Simulation summary

r2SCAN+rVV10 gives WMoS$_4$ (Pnma, #62) a volume of 18.1 Å³/atom. r2SCAN gives the (001) surface of TiMo$_2$Sb (P4/nmm, #129) an adsorption energy of whole H2O in r2SCAN of -0.11 eV.